Computed values

HSE06 hybrid DFT predicts that near-interfacial V_O defect containing 2 added H atoms, a-SiO<sub>2</sub> on a-InGaZnO<sub>4</sub> (3.3 Å from interface 1 on the amorphous InGaZnO<sub>4</sub> side) (remark: one site in one model; includes a wider rearrangement of the stack; a lower structure may be missing; the passivant doesn't stay bonded at the defect; an unsure charge correction; not checked against measurements) has a binding energy (positive if bound) relative to 2 separate atoms of interstitial H 6.0 Å into the amorphous InGaZnO4 (Fermi level at the VBM of amorphous InGaZnO4) of -0.59 eV, a binding energy (positive if bound) relative to 2 separate atoms of interstitial H 6.0 Å into the amorphous InGaZnO4 (Fermi level at mid-gap of amorphous InGaZnO4) of -0.59 eV and a binding energy (positive if bound) relative to 2 separate atoms of interstitial H 6.0 Å into the amorphous InGaZnO4 (Fermi level at the CBM of amorphous InGaZnO4) of -0.59 eV.